First-principles data

We ran LAK on r2SCAN geometries on an O atom (bonded to 2 In and 1 Ga; 2.73 Å from the defect) at an O vacancy with one H 3.5 Å away (charge -1; as H on metal; the missing O was bonded to 2 In and 1 Ga; the metals nearest to the vacant site are In at 1.7 Å, In at 1.8 Å, In at 2.1 Å, In at 3.0 Å and In at 3.6 Å) in non-crystalline In–Ga–Zn oxide with [In]:[Ga]:[Zn] = 4:1:1 (remark: such values missed their lab check; a learned potential made the glass; it may ionize in a larger cell; metals trap two of the electrons, and in HSE06 such forms are almost never as stable as charge +1) and found that its C_Q(¹⁷O) is -3.33 MHz.